DFT results

Mn2Pt3Ni3 (No. 8) by HSE06 hybrid DFT (remark: not the ground state) → energy of formation -0.27 eV per atom
NiGeO3 (No. 148), R-3 configuration, 62% heteroatomic pairs by DFT (PBEsol) (remark: not the ground state) → volume 9.7 Å³ per atom